When the reaction O-H* + Ti(OtBu)4 → O-Ti(OtBu)3* + tBuOH (first ligand exchange) on α-cristobalite SiO2(101) with 4.9 single silanols per nm² (1.63 nm² cell) is calculated with transition-state theory on rev-vdW-DF2//r²SCAN+rVV10 (remark: r2SCAN+rVV10 missed its lab check on barriers), the log10 of the rate constant of crossing the barrier in s⁻¹ (from the adsorbed state, 100 °C) is 6.9, the log10 of the rate constant of crossing the barrier in s⁻¹ (from the adsorbed state, 200 °C) is 8.1, the log10 of the rate constant of crossing the barrier in s⁻¹ (from the adsorbed state, 300 °C) is 9.0 and the log10 of the rate constant of crossing the barrier in s⁻¹ (from the adsorbed state, 400 °C) is 9.5.
When the reaction N-H* + Sn(iPr)(NMe2)3 → N-Sn(iPr)(NMe2)2* + HNMe2 (first ligand exchange) on (0001) surface of β-Si3N4 covered with NH2 (6.0 nm⁻²) and NH (6.0 nm⁻²) (1.50 nm² supercell) is calculated with transition-state theory on HSE06-D3(BJ)//r²SCAN+rVV10 with a ωB97M-V cluster correction (remark: r2SCAN+rVV10 missed its lab check on barriers), the log10 of the rate constant of crossing the barrier in s⁻¹ (from the adsorbed state, 100 °C) is -2.6, the log10 of the rate constant of crossing the barrier in s⁻¹ (from the adsorbed state, 200 °C) is 0.6, the log10 of the rate constant of crossing the barrier in s⁻¹ (from the adsorbed state, 300 °C) is 2.7 and the log10 of the rate constant of crossing the barrier in s⁻¹ (from the adsorbed state, 400 °C) is 4.1.
When the reaction O-H* + TiCl4 → O-TiCl3* + HCl (first ligand exchange) on OH-covered bixbyite Y2O3(111), bridging OH site density 3.1 per nm² (1.94 nm² surface cell) is calculated with transition-state theory on rev-vdW-DF2//r²SCAN+rVV10 (remark: r2SCAN+rVV10 missed its lab check on barriers; a lower path may exist; the products lie above the transition state), the log10 of the rate constant of crossing the barrier in s⁻¹ (from the adsorbed state, 100 °C) is 4.3, the log10 of the rate constant of crossing the barrier in s⁻¹ (from the adsorbed state, 200 °C) is 6.0, the log10 of the rate constant of crossing the barrier in s⁻¹ (from the adsorbed state, 300 °C) is 7.2 and the log10 of the rate constant of crossing the barrier in s⁻¹ (from the adsorbed state, 400 °C) is 8.0.
We ran transition-state theory on HSE06-D3(BJ)//r²SCAN+rVV10 with a ωB97M-V cluster correction on the reaction SnH2* → Sn* + H2(g) (elimination from an adsorbed fragment; the group's H leaves with one of its own H atoms) bridging neighbouring atoms of two dimers in one row (Ge and Ge) on Ge(001)-(2×1):H surface, apart from the reacting sites (2.56 nm² surface cell) (remark: not checked against measurements) and found that its log10 of the rate constant of crossing the barrier in s⁻¹ (300 °C) is -2.3, its log10 of the rate constant of crossing the barrier in s⁻¹ (400 °C) is 0.1 and its log10 of the rate constant of crossing the barrier in s⁻¹ (500 °C) is 1.8.
When the reaction CH3* + H* → CH4(g) (recombinative desorption) at the two atoms of the upper terrace's last dimer (Si-CH3 and Si-H) on otherwise H-covered Si(001)-2×1 with rebonded SB steps (4.73 nm² cell) is calculated with transition-state theory on HSE06-D3(BJ)//r²SCAN+rVV10 (remark: r2SCAN+rVV10 missed its lab check on barriers; a bare dimer is flat rather than buckled in some state), the log10 of the rate constant of crossing the barrier in s⁻¹ (400 °C) is -7.5, the log10 of the rate constant of crossing the barrier in s⁻¹ (600 °C) is -2.7, the log10 of the rate constant of crossing the barrier in s⁻¹ (800 °C) is 0.4 and the log10 of the rate constant of crossing the barrier in s⁻¹ (1000 °C) is 2.4.
We ran transition-state theory on r²SCAN+rVV10 on the reaction CCTBA → CO* + C11H10Co2O5* (dissociative adsorption) on unpassivated TiN(100) surface (1.16 nm² surface cell) (remark: this method missed its lab check on barriers) and found that its log10 of the rate constant of crossing the barrier in s⁻¹ (from the adsorbed state, 100 °C) is 1.8, its log10 of the rate constant of crossing the barrier in s⁻¹ (from the adsorbed state, 200 °C) is 4.3, its log10 of the rate constant of crossing the barrier in s⁻¹ (from the adsorbed state, 300 °C) is 5.9 and its log10 of the rate constant of crossing the barrier in s⁻¹ (from the adsorbed state, 400 °C) is 7.0.
We ran transition-state theory on HSE06-D3(BJ)//r²SCAN+rVV10 with a ωB97M-V cluster correction on the etch step (*Ge)2(*SiH)Ge(OH) + H2O(g) + H2O(g) → (*Ge)(*SiH)Ge(OH)2 + *GeH + H2O(g) (H2O breaking the Ge-Ge back bond, with a second H2O as the proton's relay) on (100)-oriented Si0.5Ge0.5 with a 2×1 surface whose dimer atoms each carry one H (1.22 nm² surface cell) (remark: r2SCAN+rVV10 missed its lab check on barriers; one random arrangement of the alloy) and found that its log10 of the rate constant of crossing the barrier in s⁻¹ (from the adsorbed state, 25 °C) is -22.3, its log10 of the rate constant of crossing the barrier in s⁻¹ (from the adsorbed state, 250 °C) is -8.0 and its log10 of the rate constant of crossing the barrier in s⁻¹ (from the adsorbed state, 600 °C) is -0.4.
When the reaction AlMe3 → AlMe2* + Me* (dissociative adsorption) on unpassivated InP(110) surface (1.47 nm² surface cell) is calculated with transition-state theory on ωB97M-V//r²SCAN+rVV10 (remark: r2SCAN+rVV10 missed its lab check on barriers), the log10 of the rate constant of crossing the barrier in s⁻¹ (from the adsorbed state, 100 °C) is 8.5, the log10 of the rate constant of crossing the barrier in s⁻¹ (from the adsorbed state, 200 °C) is 9.5, the log10 of the rate constant of crossing the barrier in s⁻¹ (from the adsorbed state, 300 °C) is 10.2 and the log10 of the rate constant of crossing the barrier in s⁻¹ (from the adsorbed state, 400 °C) is 10.6.
We ran transition-state theory on RPBE//r²SCAN+rVV10 on the reaction H* + H* → H2(g) (recombinative desorption) at two bonded surface atoms (Ga-H and N-H) on otherwise uncovered (110) surface of GaAs (1.35 nm² surface cell) (remark: r2SCAN+rVV10 missed its lab check on barriers) and found that its log10 of the rate constant of crossing the barrier in s⁻¹ (400 °C) is -0.4, its log10 of the rate constant of crossing the barrier in s⁻¹ (550 °C) is 2.1 and its log10 of the rate constant of crossing the barrier in s⁻¹ (700 °C) is 3.9.
We ran transition-state theory on RPBE//r²SCAN+rVV10 on the reaction NH3(g) → NH2* + H* (dissociative adsorption; NH2 goes to the Sc atom and H to the N atom) at two bonded surface atoms (bare Sc and bare N) on bare GaN(10-10) surface (1.32 nm² surface cell) (remark: r2SCAN+rVV10 missed its lab check on barriers) and found that its log10 of the rate constant of crossing the barrier in s⁻¹ (from the adsorbed state, 700 °C) is 9.9, its log10 of the rate constant of crossing the barrier in s⁻¹ (from the adsorbed state, 900 °C) is 10.5 and its log10 of the rate constant of crossing the barrier in s⁻¹ (from the adsorbed state, 1100 °C) is 10.9.